First-principles data

We ran r²SCAN+rVV10 on GaB2N2 (P-3m1) and found that its ρ is 3.69 g cm⁻³, its energy of cohesion is 6.07 eV/atom and its total DOS at the Fermi energy is 0.079 per eV per atom. We ran r²SCAN+rVV10 on Zr2O7C4 (No. 65) and found that its ρ is 2.94 g cm⁻³, its energy above the convex hull of competing phases is 306 meV atom⁻¹ and its energy of cohesion is 6.75 eV/atom. We ran r²SCAN+rVV10 on PtLi2P2 (No. 14) and found that its ρ is 5.99 g cm⁻³, its energy above the convex hull of competing phases is -44 meV atom⁻¹, its energy of cohesion is 4.13 eV/atom and its total DOS at the Fermi energy is 0.02 per eV per atom. We ran r²SCAN+rVV10 on RuOsGe3 (P-4c2) and found that its ρ is 11.10 g cm⁻³, its energy above the convex hull of competing phases is 8 meV atom⁻¹ and its energy of cohesion is 5.70 eV/atom. We ran r2SCAN on CuBSeS (No. 9) and found that its ρ is 4.99 g cm⁻³, its energy above the convex hull of competing phases is 35 meV atom⁻¹ and its energy of cohesion is 4.20 eV/atom. When GaPd2Y (No. 225) is calculated with r2SCAN, the ρ is 8.66 g cm⁻³, the energy above the convex hull of competing phases is 114 meV atom⁻¹, the energy of cohesion is 4.60 eV/atom and the total DOS at the Fermi energy is 0.48 per eV per atom. We ran r²SCAN+rVV10 on AlLiRb2H6 (No. 164) and found that its ρ is 2.47 g cm⁻³, its energy above the convex hull of competing phases is -22 meV atom⁻¹ and its energy of cohesion is 2.48 eV/atom. We ran r²SCAN+rVV10 on rock-salt CsI and found that its ρ is 3.82 g cm⁻³ and its energy of cohesion is 2.88 eV/atom. As measured, CsI (Pm-3m) has a density of 4.51 g/cm³ (298 K, unactivated) and a cohesive energy of 126.5 kcal/mol. We ran r2SCAN on TaTi2B4 (No. 44) and found that its ρ is 7.69 g cm⁻³, its energy above the convex hull of competing phases is 1 meV atom⁻¹, its energy of cohesion is 6.99 eV/atom and its total DOS at the Fermi energy is 0.26 per eV per atom. We ran r²SCAN+rVV10 on ZrCu2OI4 (No. 71) and found that its ρ is 5.54 g cm⁻³, its energy above the convex hull of competing phases is 103 meV atom⁻¹ and its energy of cohesion is 3.90 eV/atom. We ran r²SCAN+rVV10 on γ-CdO2H2 and found that its ρ is 4.96 g cm⁻³, its energy above the convex hull of competing phases is -24 meV atom⁻¹ and its energy of cohesion is 3.53 eV/atom. Measurements on it find a density of 4.81 g/cm³ (γ, monoclinic Im, powder, directly measured density, not X-ray). We ran r2SCAN on Mo2HfB3 (No. 63) and found that its ρ is 10.13 g cm⁻³, its energy above the convex hull of competing phases is 47 meV atom⁻¹, its energy of cohesion is 6.70 eV/atom and its total DOS at the Fermi energy is 0.27 per eV per atom. When ScSeI (No. 59) is calculated with r²SCAN+rVV10, the ρ is 4.51 g cm⁻³, the energy above the convex hull of competing phases is -3 meV atom⁻¹ and the energy of cohesion is 4.53 eV/atom. We ran r2SCAN on Al2LaSi2 (No. 164) and found that its ρ is 3.80 g cm⁻³, its energy above the convex hull of competing phases is -6 meV atom⁻¹, its energy of cohesion is 4.55 eV/atom and its total DOS at the Fermi energy is 0.36 per eV per atom. We ran r²SCAN+rVV10 on Sc2Cr4InGa (R-3m) and found that its ρ is 5.86 g cm⁻³, its energy above the convex hull of competing phases is 68 meV atom⁻¹ and its energy of cohesion is 3.89 eV/atom. We ran r²SCAN+rVV10 on TaTlBr5Cl3 (No. 1) and found that its ρ is 5.03 g cm⁻³, its energy above the convex hull of competing phases is 34 meV atom⁻¹ and its energy of cohesion is 3.25 eV/atom. We ran r2SCAN on KLi3(NO3)4 (R32) and found that its ρ is 2.31 g cm⁻³, its energy above the convex hull of competing phases is 29 meV atom⁻¹ and its energy of cohesion is 3.95 eV/atom. We ran r²SCAN+rVV10 on B2 RuV (treated as non-magnetic) and found that its ρ is 9.55 g cm⁻³, its energy of cohesion is 6.09 eV/atom and its total DOS at the Fermi energy is 1.47 per eV per atom. When Rb2TeO3 (No. 147) is calculated with r2SCAN, the ρ is 4.18 g cm⁻³, the energy above the convex hull of competing phases is -108 meV atom⁻¹ and the energy of cohesion is 3.66 eV/atom. We ran r2SCAN on calcite-type AlBO3 and found that its ρ is 3.61 g cm⁻³, its energy above the convex hull of competing phases is 2 meV atom⁻¹ and its energy of cohesion is 6.60 eV/atom. When PaCuCl6 (No. 146) is calculated with r2SCAN, the ρ is 3.90 g cm⁻³, the energy above the convex hull of competing phases is -1 meV atom⁻¹ and the energy of cohesion is 4.00 eV/atom. We ran r2SCAN on In8IrLa2 (No. 123) and found that its ρ is 8.31 g cm⁻³, its energy above the convex hull of competing phases is -2 meV atom⁻¹, its energy of cohesion is 3.66 eV/atom and its total DOS at the Fermi energy is 0.37 per eV per atom. When Mg5SrP4 (No. 164) is calculated with r²SCAN+rVV10, the ρ is 2.62 g cm⁻³, the energy above the convex hull of competing phases is 20 meV atom⁻¹ and the energy of cohesion is 3.48 eV/atom. When ZnPb2O2I2 (No. 12) is calculated with r²SCAN+rVV10, the ρ is 7.61 g cm⁻³, the energy above the convex hull of competing phases is 52 meV atom⁻¹ and the energy of cohesion is 3.49 eV/atom.